At the r2SCAN level, the (100) facet of shimazakiite-4O (B₂Ca₂O₅) (CaO₂ (out of Ca₂BO₄) termination above B, a half layer of O, BO (out of Ca₂BO₄), Ca₂O₃ (out of Ca₂BO₄), B, a half layer of O, CaBO₂ (out of Ca₂BO₄) and Ca₂BO₄) shows a height of occupied surface states above the valence-band maximum (VBM) of 0.26 eV, a depth of empty surface states below the conduction band minimum of 0.50 eV and a direction-averaged surface stress (tensile positive) of 0.3 N/m.